Simulation summary

compound; space group; theory; volume [Å^3/atom]
Pb2Si3Ge5; Imm2; PET-OMAD-S (machine-learned potential); 24.8